Calculated properties

* triclinic Ta$_{4}$VMoC$_{4}$ (#2): r²SCAN cell parameter a 3.101 Å, lattice parameter b 5.378 Å, c 7.510 Å
* monoclinic W$_{3}$MoS$_{3}$Se$_{5}$ (#6), Fe atom occupying a Mo lattice site, 1 in 4: r2SCAN+rVV10 substitution energy 3.22 eV
* monoclinic PbCO$_{2}$Cl (#12), B atom occupying a C lattice site, 1 in 8: DD-r2SCANH theoretical largest spacing between adjacent energy levels near the Fermi level 3.517 eV, theoretical gap between the highest occupied and lowest unoccupied levels 3.517 eV, total magnetic moment per cell 1 μB, largest single-site spin moment (m$_{max}$) 0.120 μB
* monoclinic CaLaAgSe$_{3}$ (#11): GGA-PBEsol cell volume per atom 26.0 Å³ per atom